DFT (r2SCAN) gives Ti5MoRu4 in P4/mmm (+3% shear strain between [001] and [110]) a calculated band-gap energy of 0.00 eV.